Task: estimate the PET-OMat-S (machine-learned potential) result for Mg<sub>2</sub>Pt<sub>3</sub>Si in R-3m.
Answer: G<sub>Hill</sub> 68.80 GPa, E<sub>VRH</sub> 178.7 GPa, elastic stiffness coefficient c<sub>11</sub> 263.4 GPa, elastic stiffness coefficient c<sub>12</sub> 83.46 GPa, elastic stiffness coefficient c<sub>13</sub> 90.26 GPa and elastic stiffness coefficient c<sub>33</sub> 275.7 GPa

Task: estimate the DFT-PBEsol result for BaSrHgSi in F-43m.
Answer: G<sub>Hill</sub> 21.88 GPa, E<sub>VRH</sub> 54.59 GPa, elastic stiffness coefficient c<sub>11</sub> 61.29 GPa, elastic stiffness coefficient c<sub>12</sub> 23.39 GPa, elastic stiffness coefficient c<sub>44</sub> 24.09 GPa and Voigt-Reuss-Hill Poisson ratio ν<sub>VRH</sub> 0.247

Q: What does EAM (force field) give for TaPt<sub>2</sub> in Fd-3m?
A: The G<sub>Hill</sub> is 43.30 GPa, the E<sub>VRH</sub> is 120.7 GPa, the elastic stiffness coefficient c<sub>11</sub> is 235.3 GPa, the elastic stiffness coefficient c<sub>12</sub> is 164.7 GPa, the elastic stiffness coefficient c<sub>44</sub> is 49.64 GPa and the Voigt-Reuss-Hill Poisson ratio ν<sub>VRH</sub> is 0.393.

Q: What does PET-OMAD-S (machine-learned potential) give for LiGaC in P63/mmc?
A: The G<sub>Hill</sub> is 45.46 GPa, the E<sub>VRH</sub> is 114.9 GPa, the elastic stiffness coefficient c<sub>11</sub> is 278.5 GPa, the elastic stiffness coefficient c<sub>12</sub> is 148.7 GPa, the elastic stiffness coefficient c<sub>13</sub> is -2.27 GPa and the elastic stiffness coefficient c<sub>33</sub> is 83.31 GPa.

Q: What does rev-vdW-DF2 give for CaVI4 in P2/m?
A: The G<sub>Hill</sub> is 9.56 GPa, the E<sub>VRH</sub> is 24.10 GPa, the highest spin magnetic moment among all atomic sites is 2.612 μB and the Voigt-Reuss-Hill Poisson ratio ν<sub>VRH</sub> is 0.260.

Task: estimate the DFT-PBEsol result for Ti<sub>6</sub>RhPd in Pm-3 (in the unit cell of V<sub>6</sub>RhPd).
Answer: G<sub>Hill</sub> 55.86 GPa, E<sub>VRH</sub> 156.9 GPa, elastic stiffness coefficient c<sub>11</sub> 373.3 GPa, elastic stiffness coefficient c<sub>12</sub> 223.7 GPa, elastic stiffness coefficient c<sub>44</sub> 45.87 GPa and Voigt-Reuss-Hill Poisson ratio ν<sub>VRH</sub> 0.404

Q: What does PET-OMat-S (machine-learned potential) give for RuAg<sub>6</sub>Pd<sub>2</sub> in Immm?
A: The G<sub>Hill</sub> is 34.36 GPa, the E<sub>VRH</sub> is 93.80 GPa, the Voigt-Reuss-Hill Poisson ratio ν<sub>VRH</sub> is 0.365, the longitudinal sound speed in the polycrystalline material is 3.913 km s⁻¹, the transverse wave speed c<sub>T</sub> in a polycrystalline solid is 1.805 km s⁻¹ and the Debye temperature (elastic) is 236.3 K.

Task: estimate the MACE-MPA-0 (machine-learned potential) result for Ag3NO3Se in R3c.
Answer: G<sub>Hill</sub> 8.85 GPa, E<sub>VRH</sub> 24.62 GPa, elastic stiffness coefficient c<sub>11</sub> 58.16 GPa, elastic stiffness coefficient c<sub>12</sub> 34.12 GPa, elastic stiffness coefficient c<sub>13</sub> 30.04 GPa and elastic stiffness coefficient c<sub>33</sub> 42.09 GPa

Q: What does DFT-PBEsol give for Cs2MgI4 in P21/m?
A: The G<sub>Hill</sub> is 3.11 GPa, the E<sub>VRH</sub> is 8.17 GPa, the Voigt-Reuss-Hill Poisson ratio ν<sub>VRH</sub> is 0.313, the longitudinal sound speed in the polycrystalline material is 1.689 km s⁻¹ and the transverse wave speed c<sub>T</sub> in a polycrystalline solid is 0.882 km s⁻¹.

Q: What does r2SCAN+D3(BJ) give for COSe in R3m?
A: The G<sub>Hill</sub> is 4.19 GPa, the E<sub>VRH</sub> is 10.43 GPa, the elastic stiffness coefficient c<sub>11</sub> is 10.50 GPa, the elastic stiffness coefficient c<sub>12</sub> is 3.95 GPa and the elastic stiffness coefficient c<sub>13</sub> is 1.19 GPa.

Task: estimate the MACE-MPA-0+D3(BJ) (machine-learned potential) result for lithium orthovanadate in C2/m (in the unit cell of Li<sub>3</sub>NbO<sub>4</sub>).
Answer: G<sub>Hill</sub> 48.94 GPa, E<sub>VRH</sub> 118.5 GPa, Voigt-Reuss-Hill Poisson ratio ν<sub>VRH</sub> 0.211, longitudinal sound speed in the polycrystalline material 6.664 km s⁻¹, transverse wave speed c<sub>T</sub> in a polycrystalline solid 4.034 km s⁻¹ and Debye temperature (elastic) 629.7 K

Q: What does SevenNet-l3i5 (machine-learned potential) give for Co4Ni3Pt in P2/m?
A: The G<sub>Hill</sub> is 92.59 GPa, the E<sub>VRH</sub> is 244.9 GPa, the Voigt-Reuss-Hill Poisson ratio ν<sub>VRH</sub> is 0.323, the longitudinal sound speed in the polycrystalline material is 5.671 km s⁻¹, the transverse wave speed c<sub>T</sub> in a polycrystalline solid is 2.901 km s⁻¹ and the Debye temperature (elastic) is 429.3 K.

Task: estimate the MACE-MPA-0 (machine-learned potential) result for ScMnCu2 in P4/mmm (remark: doubtful: it relaxed to a cell whose proportions differ from the given one's by over 8%).
Answer: G<sub>Hill</sub> 31.13 GPa, E<sub>VRH</sub> 84.00 GPa, elastic stiffness coefficient c<sub>11</sub> 137.4 GPa, elastic stiffness coefficient c<sub>12</sub> 44.92 GPa, elastic stiffness coefficient c<sub>13</sub> 99.38 GPa and elastic stiffness coefficient c<sub>33</sub> 125.3 GPa

Q: What does PET-MAD-S 1.6 (machine-learned potential) give for Ge<sub>2</sub>Mg<sub>2</sub>S<sub>3</sub>Te in Cm?
A: The G<sub>Hill</sub> is 28.43 GPa, the E<sub>VRH</sub> is 71.00 GPa, the Voigt-Reuss-Hill Poisson ratio ν<sub>VRH</sub> is 0.248, the longitudinal sound speed in the polycrystalline material is 4.618 km s⁻¹, the transverse wave speed c<sub>T</sub> in a polycrystalline solid is 2.672 km s⁻¹ and the Debye temperature (elastic) is 316.2 K.

Task: estimate the N12 result for Sc<sub>2</sub>In<sub>3</sub>YN<sub>6</sub> in P3m1.
Answer: G<sub>Hill</sub> 103.7 GPa, E<sub>VRH</sub> 262.3 GPa, elastic stiffness coefficient c<sub>11</sub> 352.6 GPa, elastic stiffness coefficient c<sub>12</sub> 113.7 GPa and elastic stiffness coefficient c<sub>13</sub> 98.83 GPa

Q: What does SevenNet-l3i5+D3(BJ) (machine-learned potential) give for Cd<sub>5</sub>Be<sub>2</sub>Se<sub>2</sub>Te<sub>5</sub> in R3m?
A: The G<sub>Hill</sub> is 8.57 GPa, the E<sub>VRH</sub> is 24.14 GPa, the elastic stiffness coefficient c<sub>11</sub> is 51.86 GPa, the elastic stiffness coefficient c<sub>12</sub> is 42.61 GPa, the elastic stiffness coefficient c<sub>13</sub> is 31.43 GPa and the elastic stiffness coefficient c<sub>33</sub> is 86.28 GPa.